DFT results

| compound | symmetry | system | measured | theory | result |
|---|---|---|---|---|---|
| Ba3BiAs4 | Immm | +1.5% uniaxial strain along [001] | - | PBEsol | atomic volume 33 Å³ per atom |
| cubic KCdF3 | Pm-3m | - | KCdF3 (Pnma): refractive index 1.46 (at 589 nm) | r²SCAN | lowest photon energy hν with α ≥ 10 μm⁻¹ 5.958 eV; reflectance (589 nm) 3.637 %; optical constant n at 589 nm 1.471; optical extinction coefficient at a wavelength of 589 nm 0.000; optical constant n at 193 nm 1.724; optical extinction coefficient at a wavelength of 193 nm 0.270 |